First-principles data

| compound | space group | system | method | remark | result | lab value |
|---|---|---|---|---|---|---|
| Li8ZrSnO8 | Amm2 | - | DFT (PBEsol) | - | cell volume per atom 10.5 Å^3/atom | - |
| C11b Ti$_2$Pd | - | strained +1.5% in shear between [100] and [001] | DFT (LDA) | - | mean density of states in a window of roughly ±0.2 eV centred on E$_F$ 0.665 states/eV per atom; average Fermi velocity 4.001 10⁵ m/s | - |
| kesterite-type Cu2ZnSiS4 | - | lattice parameters set to Cu2ZnGeS4 values | DFT (PBEsol) | - | electron effective mass m* 0.19 mₑ | - |
| Cr$_3$Sn | Pm$\bar{3}$n, #223 | - | optB86b-vdW | - | calculated E$_{gap}$ 0.00 eV | - |
| V$_6$O | P$\bar{3}$1m, #162 | - | DFT (r2SCAN) | - | mass per unit volume 6.171 g cm⁻³; mean nearest-neighbour distance 1.984 Å; unit-cell parameter a 4.646 Å; c-axis length 4.630 Å; mean radius of the first coordination shell around the vanadium site 1.984 Å | - |
| Ru4Ni | I4/m | - | DFT (PBEsol) | - | formation energy from the elements 0.31 eV per atom | - |
| TiFe2Al | P4/mmm | -2.25% biaxial strain in the (100) plane, other dimensions held | DFT (r2SCAN) | without LO-TO splitting | highest phonon wavenumber at q = 0 (without LO–TO splitting) 379 cm-1 | - |
| Cl | Cmce | - | DD-RSH-CAM | - | calculated E$_{gap}$ 6.58 eV | - |
| C4Br2F6Te | C2/c | at 6 GPa | rev-vdW-DF2 | - | electron effective mass m* 2.80 mₑ | - |
| NbNiSi3 | Cmmm | - | HISS | - | cell volume per atom 13.9 Å^3/atom | - |
| CaSc2Te4 | I422 | - | AM05 | - | formation energy from the elements -1.09 eV per atom | - |
| Mg$_2$Co$_2$Sn | P4/mbm, #127 | - | PBEsol+SOC | - | total magnetic moment per atom 0.18 μB/atom | - |
| Sr$_2$ZnPAs | Cmc2$_1$, #36 | - | mBEEF | - | formation energy from the elements -1.06 eV per atom | - |
| MgY$_2$Ni$_4$Ge$_3$ | P$\bar{4}$m2, #115 | - | PET-OMat-S (machine-learned potential) | - | cell volume per atom 16.4 Å^3/atom | - |
| Ta$_3$WB$_4$ | Cm, #8 | ordered, space group Imm2 | MACE-MPA-0 (machine-learned potential) | - | cell volume per atom 11.1 Å^3/atom | - |
| TaPd$_2$Au | I4/mmm, #139 | same cell size and shape as TaPd$_2$Cu | SCAN+rVV10 | - | mean density of states in a window of roughly ±0.2 eV centred on E$_F$ 0.500 states/eV per atom; average Fermi velocity 4.146 10⁵ m/s | - |
| Mo$_2$GaC MAX phase | - | - | DFT (r2SCAN) | - | unit-cell parameter a 3.063 Å; c-axis length 13.07 Å; mass per unit volume 8.557 g cm⁻³; mean nearest-neighbour distance 2.275 Å; shortest Mo–neighbor distance in the first coordination shell 2.117 Å; d$_{max}$ from Mo to its first coordination shell 2.117 Å | a = 3.01, c = 13.18 Å (MAX phase), density = 8.79 g/cm³ (theoretical density from lattice parameters) |
| SnPt2SSe5 | P3m1 | +3% biaxial strain in the (0001) plane, other dimensions held | TM | - | mean density of states in a window of roughly ±0.2 eV centred on E$_F$ 0.118 states/eV per atom | - |
| NpBi | Fm$\bar{3}$m, #225 | - | DFT (PBEsol) | - | unit-cell parameter a 6.266 Å; mass per unit volume 12.04 g cm⁻³; mean nearest-neighbour distance 3.133 Å | a = 6.373 Å (NaCl type (B1)) |
| C$_{22}$H$_{17}$N | C2, #5 | - | HSE06+D3 | - | calculated E$_{gap}$ 3.72 eV | - |
| MgCuAgI4 | Ama2 | - | MS2 | doubtful: it includes the strain energy of another functional's geometry | E − E(I$\bar{4}$ ordering) 7.201 meV atom⁻¹ | - |
| MgGeP$_2$ | I$\bar{4}$2d, #122 | (001) biaxial strain, ε = +2% | SCAN | - | calculated E$_{gap}$ 1.53 eV | unstrained MgGeP2 (sphalerite, F-43m): band gap = 2.0 eV |
| ZrTaI6 | P-31m | - | r²SCAN+D3(BJ) | doubtful: a missing or small moment may come from starting with too little spin, or none | mean density of states in a window of roughly ±0.2 eV centred on E$_F$ 0.815 states/eV per atom | - |
| Ni5PdIn2 | I4/mmm | - | hybrid DFT (HSE06) | - | calculated E$_{gap}$ 0.00 eV | - |
| Si4CSn3 | Cm | at 0.5 GPa | DFT (r2SCAN) | - | d$_{max}$ from C to its first coordination shell 2.206 Å; relative change in volume ΔV/V$_0$ -0.673 % | - |
| PbGe$_8$C | R3m, #160 | - | DFT (PBEsol) | - | formation energy from the elements 0.39 eV per atom | - |
| SrPb2SnTe3S | Pm | +2% uniaxial strain along [100] | PET-OMAD-S (machine-learned potential) | - | strain energy 1.198 meV atom⁻¹; uniaxial stress σ (positive in tension) 0.605 GPa | - |
| NbTaCo$_3$Ir | R3m, #160 | - | DFT (r2SCAN) | - | mean density of states in a window of roughly ±0.2 eV centred on E$_F$ 0.948 states/eV per atom; spin polarization near E$_F$ -18.47 %; largest atomic spin magnetic moment 1.685 Bohr magnetons | - |
| Ru$_5$NiCu$_4$ | P3m1, #156 | - | DFT (r2SCAN) | doubtful | largest atomic spin magnetic moment 1.003 Bohr magnetons | - |
| Cu$_4$Cd$_2$HfSnS$_8$ | Amm2, #38 | uniaxial strain ∥ [100]: +1.6%, transverse dimensions constant | DFT (PBEsol) | - | strain energy 1.698 meV atom⁻¹; uniaxial stress σ (positive in tension) 1.829 GPa | - |
| C$_{22}$H$_{10}$Cl$_4$N$_2$ | P$\bar{1}$, #2 | - | rVV10 | - | electron effective mass m* 2.05 mₑ | - |
| CrIrPd6 | P4/mmm | - | DFT (LDA) | - | calculated E$_{gap}$ 0.00 eV | - |